Calculated properties

With MACE-MPA-0 (machine-learned potential), we obtain for NbAuZn [Cmcm, No. 63] (remark: doubtful: it relaxed to a cell whose proportions differ from the given one's by over 8%; without LO-TO splitting) a highest optical phonon frequency at Γ of 224 cm^-1. With r2SCAN+rVV10, we obtain for WO2Cl2 [Pmc21, No. 26] ((100) biaxial strain, ε = -3%) (remark: without LO-TO splitting) a highest optical phonon frequency at Γ of 1062 cm^-1. With DFT-r2SCAN, we obtain for Hf2Si [I4/mcm, No. 140] (remark: without LO-TO splitting) a highest optical phonon frequency at Γ of 348 cm^-1. Calculations on Au2AgZn [P4/mmm, No. 123] (at 16 GPa) with HISS (remark: without LO-TO splitting) yield a highest optical phonon frequency at Γ of 213 cm^-1. With DFT-HSE06, we obtain for Co [Pm-3n, No. 223] (remark: doubtful: the run may have ended in a false, metastable or unconverged electronic or spin state; without LO-TO splitting) a highest optical phonon frequency at Γ of 388 cm^-1. With DFT-HSE06, we obtain for Mo2RhCo [Pmmm, No. 47] (+2.4% strain applied along the [001] axis) (remark: without LO-TO splitting) a highest optical phonon frequency at Γ of 235 cm^-1. With PET-OMat-S (machine-learned potential), we obtain for NbO [Pm-3m, No. 221] (remark: without LO-TO splitting) a highest optical phonon frequency at Γ of 497 cm^-1. Calculations on ZnInF6 [R-3] with PET-MAD-S 1.6 (machine-learned potential) (remark: without LO-TO splitting) yield a highest optical phonon frequency at Γ of 529 cm^-1. With DFT-r2SCAN, we obtain for CuInSiS4 [I-4, No. 82] ((001) biaxial strain, ε = -0.5%) (remark: without LO-TO splitting) a highest optical phonon frequency at Γ of 520 cm^-1. Calculations on BaPtGa3 [I4mm, No. 107] with DFT-HSE06 (remark: without LO-TO splitting) yield a highest optical phonon frequency at Γ of 179 cm^-1. Calculations on HfTaNi4Si4 [Cmmm, No. 65] (at 5 GPa) with DFT-PBEsol (remark: without LO-TO splitting) yield a highest optical phonon frequency at Γ of 568 cm^-1. With SevenNet-0 (machine-learned potential), we obtain for MgTiPt6 [P4/mmm] (remark: without LO-TO splitting) a highest optical phonon frequency at Γ of 242 cm^-1. With DFT-PBEsol, we obtain for ordered Mg0.2Cd0.8Se [I-4m2, No. 119] (remark: without LO-TO splitting) a highest optical phonon frequency at Γ of 295 cm^-1. Calculations on weberite-type La3TaO7 [Cmcm] (+1% uniaxial strain along [100]) with DFT-r2SCAN (remark: without LO-TO splitting) yield a highest optical phonon frequency at Γ of 847 cm^-1. Calculations on La3Zn2Ga [P4/mmm, No. 123] ((100) biaxial strain, ε = +0.75%) with DFT-r2SCAN (remark: without LO-TO splitting) yield a highest optical phonon frequency at Γ of 117 cm^-1. Calculations on Ge3SnS2Se2 [Cmmm, No. 65] with DFT-HSE06 (remark: without LO-TO splitting) yield a highest optical phonon frequency at Γ of 224 cm^-1.